{"formula": "scheelite-type KTcO4", "sg": "I41/a", "xc": "r2SCAN", "density [g/cm³]": 3.31, "energy above competing phases [meV/atom]": -157, "cohesive energy [eV/atom]": 4.93}
{"formula": "Ti3N", "sg": "No. 182", "xc": "r2SCAN", "density [g/cm³]": 4.72, "energy above competing phases [meV/atom]": 13, "states at Fermi level [per eV per atom]": 0.36}
{"formula": "lithium tetrafluoroborate", "sg": "No. 141", "observed": "LiBF4 (P3121): density 1.967 g/cm³", "xc": "r2SCAN+rVV10", "density [g/cm³]": 2.80, "cohesive energy [eV/atom]": 5.08}
{"formula": "CaZn", "sg": "No. 221", "observed": "CaZn (CrB type, Cmcm): density 3.23 g/cm³ (X-ray density, X-ray diffraction)", "xc": "r2SCAN", "density [g/cm³]": 3.59, "energy above competing phases [meV/atom]": 22, "cohesive energy [eV/atom]": 2.01, "states at Fermi level [per eV per atom]": 0.60}